We ran DFT-r2SCAN on Si3Ge (P-4m2) doped with thallium to 3.8×10²⁰ cm⁻³ (3.12% of the germanium sites) (ordered alloy, periodic array of neutral dopants, at the undoped r2SCAN lattice, no spin-orbit coupling) (remark: not checked against measurements) and found that its depth of EF below the valence-band edge for rigid undoped-host bands with the same hole count is 0.187 eV and its D(EF) for rigid bands of the pure host at matched hole density is 3.4e+21 per eV per cm³. We ran DFT-r2SCAN on AlP (space group F-43m) doped with Zn to 1.5×10²¹ cm⁻³ (6.25% substitution of Al) (periodic array of neutral dopants, at the undoped r2SCAN lattice, no spin-orbit coupling) (remark: not checked against measurements) and found that its valence band maximum relative to the Fermi level is 0.175 eV and its conduction band minimum relative to the Fermi level is 2.051 eV. We ran HSE06 on r2SCAN geometries on GaAlAs2 (P-4m2) doped with silicon to 6.8×10²⁰ cm⁻³ (3.12% of the arsenic sites) (ordered alloy, periodic array of neutral dopants, at the undoped r2SCAN lattice, no spin-orbit coupling) (remark: not checked against measurements) and found that its depth of EF below the valence-band edge for rigid undoped-host bands with the same hole count is 0.188 eV and its D(EF) for rigid bands of the pure host at matched hole density is 5.7e+21 per eV per cm³. We ran LAK on r2SCAN+rVV10 geometries on Mo-site-doped 2H-MoTe2 (P63/mmc) with an atomic ratio Ta/(Mo + Ta) of 2% (2.6×10²⁰ cm⁻³) (bulk layered crystal, periodic array of neutral dopants, at the undoped r2SCAN+rVV10 lattice, no spin-orbit coupling) (remark: not checked against measurements; the sampled k-points may miss some valleys) and found that its εv − εF for the undoped host with a jellium background at matched hole concentration is 0.081 eV. When lithium-doped CdTe (F-43m) with a dopant concentration of 9.0×10²⁰ atoms/cm³ (6.25% of the cadmium replaced) (periodic array of neutral dopants, at the undoped r2SCAN+rVV10 lattice, no spin-orbit coupling) is calculated with TASK on r2SCAN geometries (remark: not checked against measurements), the valence band maximum relative to the Fermi level is 0.186 eV and the conduction band minimum relative to the Fermi level is 2.319 eV. When AlSb (F-43m) with Mg on 6.25% of the Al sites (1.1×10²¹ cm⁻³) (periodic array of neutral dopants, at the undoped r2SCAN+rVV10 lattice, no spin-orbit coupling) is calculated with HSE06 on r2SCAN geometries (remark: not checked against measurements), the εv − εF for the undoped host with a jellium background at matched hole concentration is 0.280 eV. We ran DFT-r2SCAN on arsenic-doped CdTe (F-43m) with a dopant concentration of 2.3×10²⁰ atoms/cm³ (1.56% of the tellurium replaced) (periodic array of neutral dopants, at the undoped r2SCAN+rVV10 lattice, no spin-orbit coupling) (remark: not checked against measurements) and found that its depth of EF below the valence-band edge for rigid undoped-host bands with the same hole count is 0.081 eV and its D(EF) for rigid bands of the pure host at matched hole density is 4.3e+21 per eV per cm³. When SiGe (F-43m) with Cd on 6.25% of the Ge sites (1.5×10²¹ cm⁻³) (ordered alloy, periodic array of neutral dopants, at the undoped r2SCAN lattice, no spin-orbit coupling) is calculated with HSE06 on r2SCAN geometries (remark: not checked against measurements), the εv − εF for the undoped host with a jellium background at matched hole concentration is 0.686 eV. We ran TASK on r2SCAN geometries on manganese-doped GaAs (F-43m) with a dopant concentration of 6.9×10²⁰ atoms/cm³ (3.12% of the gallium replaced) (periodic array of neutral dopants, at the undoped r2SCAN lattice, site symmetry -43m, no spin-orbit coupling) (remark: not checked against measurements) and found that its depth of EF below the valence-band edge for rigid undoped-host bands with the same hole count is 0.236 eV and its D(EF) for rigid bands of the pure host at matched hole density is 4.6e+21 per eV per cm³. We ran TASK on r2SCAN geometries on nitrogen-doped ZnSe (F-43m) with a dopant concentration of 6.9×10²⁰ atoms/cm³ (3.12% of the selenium replaced) (periodic array of neutral dopants, at the undoped r2SCAN lattice, no spin-orbit coupling) (remark: not checked against measurements) and found that its εv − εF for the undoped host with a jellium background at matched hole concentration is 0.145 eV. When sodium-doped ZnTe (F-43m) with a dopant concentration of 5.6×10²⁰ atoms/cm³ (3.12% of the zinc replaced) (periodic array of neutral dopants, at the undoped r2SCAN+rVV10 lattice, no spin-orbit coupling) is calculated with TASK on r2SCAN geometries (remark: not checked against measurements), the valence band maximum relative to the Fermi level is 0.146 eV and the conduction band minimum relative to the Fermi level is 2.761 eV. When GaSb (space group F-43m) doped with Ge to 1.1×10²¹ cm⁻³ (6.25% substitution of Sb) (periodic array of neutral dopants, at the undoped r2SCAN+rVV10 lattice, no spin-orbit coupling) is calculated with HSE06 on r2SCAN geometries (remark: not checked against measurements), the εv − εF for the undoped host with a jellium background at matched hole concentration is 0.388 eV.